First-principles data

Q: What does HSE give for a neutral palladium-on-platinum antisite (site 3 of 4) in Ti2PtPdGe2 (Pm) (48 atoms per supercell, pure elements as reference) (remark: doubtful: it includes the strain energy of another functional's geometry)?
A: The defect formation energy is 0.9 eV.

Task: estimate the r²SCAN result for scandium at the niobium position in A15 Nb3In (on 1 of 24 sublattice sites).
Answer: substitution energy -0.4 eV

Task: estimate the GGA-PBEsol result for a (100)-oriented surface of Be2Nd2SiO7 (P-421m) (3.7 Å thick layer).
Answer: electron affinity 3.5 eV

Q: What does SevenNet-0 (machine-learned potential) give for the neutral zinc vacancy in Sc3Cu2Zn (P-3m1) (36 atoms per supercell, pure elements as reference)?
A: The defect formation energy is 1.1 eV.

Q: What does GGA-PBEsol give for a neutral tin self-interstitial in MgZr6Sn (P-6m2) (24 atoms per supercell, pure elements as reference)?
A: The defect formation energy is 2.5 eV.

Q: What does GGA-PBEsol give for a slab model of the (100) surface of BaAg2GaGe (thickness ≈ 9 Å, indices referred to the ordered cell, Zn substituted for the outermost Ag)?
A: The mean distance to the nearest neighbour is 2.727 Å, the height between the outermost atoms is 6.848 Å and the distance from a replaced site to the nearest atom of the rest of the film is 2.488 Å.

Q: What does HSE give for the neutral gallium vacancy (site 2 of 2) in Ba5Ga2Sb (Fmmm) (32 atoms per supercell, pure elements as reference) (remark: doubtful: it includes the strain energy of another functional's geometry)?
A: The defect formation energy is 1.2 eV.

Q: What does HISS give for the neutral platinum vacancy in Ta2PtAl3 (R-3m) (simulation box of 24 atoms)?
A: The density of states within about 0.4 eV of the Fermi level is 0.354 states/eV per atom.

Task: estimate the WC result for the (10-10) surface of RhPd2In6 (P-3m1) (7.8 Å film).
Answer: work function 4.0 eV

Q: What does GGA-PBEsol give for La3NTeSe (P21/m)?
A: The density of states within about 0.4 eV of the Fermi level is 0.483 states/eV per atom.

Task: estimate the r²SCAN result for Cd5Zn3S3Se5 (P3m1).
Answer: energy of formation -0.8 eV/atom

Task: estimate the r²SCAN result for vanadium at the germanium position in CaMnGe2O7 (C2) (on 1 of 6 sublattice sites).
Answer: substitution energy -3.3 eV